Simulation summary

According to HSEsol, ZrAl2BaO6 (R32) (at 6 GPa) has a calculated VBM–CBM gap of 4.51 eV.
At the PET-OMat-S (machine-learned potential) level, InIr (Pm-3m) shows a volume per atom of 17.2 Å^3/atom.
According to DFT-PBEsol, NiMgO2 (R-3m) has a highest spin magnetic moment among all atomic sites of 1.565 μB.
According to DFT-PBEsol, Ba2MnCdO4 (P4/mmm) (-1.2% biaxial strain in the (001) plane) has an out-of-plane strain ε⊥ for the (001) orientation of 1.198 %.
At the MACE-MPA-0 (machine-learned potential) level, Co6MgGe6 (P6/mmm) shows a formation energy from the elements of -0.22 eV/atom.
According to DFT (r2SCAN), CoPt3GeSi3 (Pm) has a formation energy from the elements of -0.58 eV/atom.
At the DFT (LDA) level, Co2LaAs2 (I4/mmm) ((001) plane strained biaxially by -1.5%) shows a DOS at EF of 0.652 states/eV per atom, a spin polarization near the Fermi level of 17.13 %, a highest spin magnetic moment among all atomic sites of 0.619 μB and an average in-plane normal stress (+ tensile, − compressive) of -1.550 GPa.
At the DFT (r2SCAN) level, Ba3SrZr2O8 (Amm2) (+3% uniaxial strain along [001], other dimensions held) shows a calculated Eg^dir of 3.736 eV.
At the DFT-PBE level, Ga3AlPBi3 (Cm) shows an average Bi-site bond length (4 nearest neighbors) of 2.766 Å.
At the MS2 level, cubic CrKRb2F6 shows a calculated VBM–CBM gap of 3.80 eV.
Measurements on unstrained GaSb (zincblende, F-43m) find a Debye temperature of 266 K (300 K). According to MACE-MPA-0+D3(BJ) (machine-learned potential), GaSb (F-43m) (on the lattice of InSb) has a longitudinal wave speed cL in a polycrystal of 3.140 km s⁻¹, a polycrystalline shear wave velocity of 2.122 km s⁻¹ and an elastic Debye temperature θD of 211.3 K.
Experiment gives unstrained TaLiO3 (R3c) a smallest direct gap of 4.9 eV (298 K). According to PW91, TaLiO3 (R-3c) (uniaxially strained by -2.25% along [1-100], zero transverse strain) has a calculated Eg^dir of 3.248 eV.
According to MACE-MPA-0 (machine-learned potential), VLi5P2O9 (I4/mcm) ((100) plane strained biaxially by +0.5%) has a volume per atom of 10.5 Å^3/atom.
At the DFT (r2SCAN) level, ordered Sn0.5Ge0.5O2 (P2/c) ((100) plane strained biaxially by -3.6%) shows a maximum first-shell bond length around oxygen of 2.119 Å and an out-of-plane strain ε⊥ for the (100) orientation of 3.502 %.
According to DFT (r2SCAN), PdSr (Cmcm) (remark: doubtful) has a Fermi velocity averaged over the Fermi surface of 3.162 10⁵ m/s.
At the DFT-PBEsol level, Al2Ni (P-3m1) (uniaxially strained by -2.4% along [0001], zero transverse strain) (remark: doubtful) shows a Fermi velocity averaged over the Fermi surface of 6.014 10⁵ m/s.
At the rev-vdW-DF2 level, Ge2As2Te5 (P-3m1) (+1% uniaxial strain along [11-20]) shows a calculated Eg^dir of 0.345 eV.
According to DFT-PBEsol, Sr2SnNbO6 (P4/mmm) (at 9 GPa) has a volume per atom of 12.6 Å^3/atom.
At the DFT (LDA) level, Cu2SbBr (P3m1) (at 1 GPa) shows a volume per atom of 22.0 Å^3/atom.
According to PBE+D3(BJ), VW2NbS8 (Pmm2) (+2% uniaxial strain along [100]) has a magnetization M of 0.12 μB/atom.
At the MACE-MPA-0 (machine-learned potential) level, Pd3Ni3Sb2 (I-4m2) shows a Hill shear modulus of 43.18 GPa, a Hill-averaged Young's modulus of 117.6 GPa, an elastic stiffness coefficient c11 of 189.6 GPa, an elastic stiffness coefficient c12 of 111.8 GPa, an elastic stiffness coefficient c13 of 122.3 GPa and an elastic stiffness coefficient c33 of 179.0 GPa.
According to DFT (r2SCAN), hexagonal GaInO3 (P63/mmc) (at 1.5 GPa) has an average electron effective mass of 0.22 m₀.
According to DFT (r2SCAN), SnCSi2O8 (C2) (remark: doubtful) has a harmonic mean of the directional hole effective masses of 3.402 m₀.
According to DFT-PBE, perovskite-type Mn4C (Pm-3m) ((111) plane strained biaxially by -3%) (remark: doubtful) has a volume per atom of 10.3 Å^3/atom.
At the DFT-PBEsol level, ilmenite-type LiAsO3 shows a calculated Eg^dir of 3.986 eV.
At the PET-MAD-S 1.6 (machine-learned potential) level, CuAg5Sb2 (Pmm2) shows a formation energy from the elements of 0.10 eV/atom.
At the DFT-PBEsol level, Sn3Ag5Au4 (P3m1) ((0001) plane strained biaxially by +2.4%) shows a volume per atom of 19.1 Å^3/atom.
According to HSE06@PBE, CdPTe3 (C2/m) (-2.25% axial strain in the [100] direction) has a calculated VBM–CBM gap of 0.82 eV.
According to DFT-PBEsol, ordered Al0.5Ga0.5 (P4/mmm) has a calculated VBM–CBM gap of 0.00 eV.
According to r2SCAN+rVV10, TaSe2 (P63/mmc) has a N(E) within ~0.2 eV of EF of 0.766 states/eV per atom, a Hill shear modulus of 26.35 GPa, a Hill-averaged Young's modulus of 66.79 GPa, an elastic stiffness coefficient c11 of 168.6 GPa, an elastic stiffness coefficient c12 of 56.28 GPa and an elastic stiffness coefficient c13 of 7.03 GPa.
At the DFT-PBE level, Sm2YCdZn4 (R-3m) (-3% uniaxial strain along [0001]) shows a N(E) within ~0.2 eV of EF of 1.816 states/eV per atom, a spin polarization near the Fermi level of 69.66 % and a highest spin magnetic moment among all atomic sites of 5.574 μB.
According to PBE0, InGaAsSb (P3m1) (remark: doubtful: the run may have ended in a false, metastable or unconverged electronic or spin state) has a calculated VBM–CBM gap of 0.60 eV.